Computed values

Ru(CH3NC(CH3)NCH2)(Me-amd)(CO)2 adsorbed on Ru(10-11), Me-amd: N,N'-dimethylacetamidinate by RPBE//rev-vdW-DF2 (remark: the same calculation in rev-vdW-DF2 missed its lab check) → E_form (ref. Ru(s), CH4(g), NH3(g), H2O(g), H2(g)) 14.23 eV